DFT results

| formula | space group | system | theory | remark | result |
|---|---|---|---|---|---|
| a-SiO₂ on rutile-phase SnO₂(101) | - | Si atom (bonded to 4 O at 1.60 to 1.63 Å; 5.5 Å into the amorphous SiO2 from the interface) in a stack | HSE06 ΔSCF | atoms' shifts narrowly missed their lab check; one small model of the interface; the frozen core made Si's shifts 12% too large in test molecules | Si 2p chemical shift from the average binding energy in the bulk-like region of the amorphous SiO₂ 0.09 eV |
| aqueous cleavage of the Si-H bond of SiH2(CH3)-H (a cluster model of hydrogen-rich SiC or SiCO) by HF | - | explicit solvation by 3 extra waters, 1 molar etchant, direct channel, not via an adduct | ωB97M-V/C-PCM//B3LYP-D4 | this method missed its lab check; the change with temperature is unreliable | log10 of the Eyring rate constant per bond (s⁻¹) at 80 °C and 1 M etchant -4.2 |
| a-InGaZnO (In:Ga:Zn = 10:1:1) | - | In atom (bonded to 6 O; 2.14 Å from the defect) at an O vacancy (charge 0; the missing O was bonded to 3 In; nearest metals In at 2.1 Å, In at 2.2 Å, In at 2.8 Å, In at 3.6 Å and In at 3.6 Å) | DFT (r2SCAN) | such values missed their lab check, which had only other elements; a learned potential made the glass; it may ionize in a larger cell; includes a lasting rearrangement of the glass | ¹¹⁵In C_Q -257 MHz; ηQ 0.48 |
| beryllium oxide | P6₃mc | hexagonal wurtzite, shear plane (0001), shear direction [11̄00], cell otherwise free to deform | DFT (r2SCAN) | - | strain normal to the shear plane at 21% shear strain 1.4 %; strain normal to the shear plane at 24.5% shear strain 1.8 %; strain normal to the shear plane at 28% shear strain 2.1 %; strain normal to the shear plane at 31.5% shear strain 2.6 % |
| gaseous InH3(AsH3)⁻ | - | doublet, rearranged, anion of: (arsine)trihydridoindium | ωB97X-D3(BJ) | - | ZPE 0.999 eV; maximum harmonic vibrational wavenumber 2240 cm⁻¹ |
| hexagonal gallium nitride | - | defect pair of a Sn substitutional on Ga and a Ca substitutional on Ga, lowest-energy configuration for each charge state | HSEsol | not checked against measurements | lowest principal value of the force dipole tensor at defect charge q = 0 (positive when it dilates the crystal) 17.7 eV; intermediate eigenvalue of the elastic dipole tensor in charge state 0 (positive for lattice expansion) 23.8 eV; P1 in the 0 charge state (elastic dipole principal values ordered P1 ≥ P2 ≥ P3, positive for dilatation of the crystal) 24.0 eV |
| β-Ga2O3 | C2/m | Al on Ga's site next to Ge on Ga's site, charge +1, on the Ga site with 6 O at 1.94 to 2.07 Å and the Ga site with 4 O at 1.84 to 1.87 Å | DFT (r2SCAN) | such values missed their lab check, which had only other elements | mean initial-state Ga 2p binding energy shift of 2 atoms at 2.7 Å from the defect centre, relative to the pristine crystal 0.48 eV; initial-state ΔBE(Ga 2p) vs. defect-free crystal (single atom at r = 4.0 Å from defect center) 0.27 eV; initial-state ΔBE(Ga 2p) vs. defect-free crystal (single atom at r = 4.1 Å from defect center) 0.49 eV; initial-state ΔBE(Ga 2p) vs. defect-free crystal (single atom at r = 4.3 Å from defect center) 0.42 eV; initial-state ΔBE(Ga 2p) vs. defect-free crystal (single atom at r = 4.5 Å from defect center) 0.25 eV |
| Pd2Si | P-62m | Mn on Pd's site, the lowest of the inequivalent sites, rich limits set by the pure elements or spontaneous vacancies, ignoring other compounds | PBEsol on r2SCAN geometries | not checked against measurements | dissolution energy of Mn from bulk Mn (Pd-rich) 1.15 eV; dissolution energy of Mn from bulk Mn (Si-rich) 0.00 eV |